Computed values

r2SCAN+rVV10 run on Al3SbTe3 in C2221, #20 finished: magnetic moment per atom = 0.00 μ_B/atom
DFT (r2SCAN) run on KMg4As3 in P4/mmm finished: magnetic moment per atom = 0.00 μ_B/atom
DFT (r2SCAN) run on PaAlC2 in P3m1, #156 finished: magnetic moment per atom = 0.00 μ_B/atom
vdW-DF-cx run on AgSeO3 in C2/m finished: magnetic moment per atom = 0.00 μ_B/atom
DFT (r2SCAN) run on BaMg3Mo6O16 in R-3m, #166 finished: magnetic moment per atom = 0.00 μ_B/atom
DFT (r2SCAN) run on CaTi3SiN2 in P4/nmm, #129 (remark: the magnetic order is undecided) finished: magnetic moment per atom = 0.05 μ_B/atom
DFT (r2SCAN) run on Ti3Al in P63/mmc, #194 finished: magnetic moment per atom = 0.00 μ_B/atom
r2SCAN+U+rVV10 run on Cu2(SeO2)(SeO4)2 in P1 finished: magnetic moment per atom = 0.00 μ_B/atom
DFT (r2SCAN) run on Nb5MoC6 in Pmma finished: magnetic moment per atom = 0.00 μ_B/atom
DFT (r2SCAN) run on Tc2CoRu in Pmmn, #59 (remark: the magnetic order is undecided) finished: magnetic moment per atom = 0.00 μ_B/atom
r2SCAN+rVV10 run on W2TeSe3 in P-6m2 finished: magnetic moment per atom = 0.00 μ_B/atom
DFT (r2SCAN) run on Ba12Br5F19 in P-62m, #189 finished: magnetic moment per atom = 0.00 μ_B/atom
DFT (r2SCAN) run on Ag6GaGe9As12 in I-4, #82 finished: magnetic moment per atom = 0.00 μ_B/atom
DFT (r2SCAN) run on Ti4GeBi2 in I4/mcm, #140 (remark: the magnetic order is undecided) finished: magnetic moment per atom = 0.15 μ_B/atom
hybrid DFT (HSE06) run on CaMgPCl in P-3m1, #164 finished: magnetic moment per atom = 0.00 μ_B/atom
r2SCANh run on Ca5Ge2Te2 in Cmce, #64 finished: magnetic moment per atom = 0.00 μ_B/atom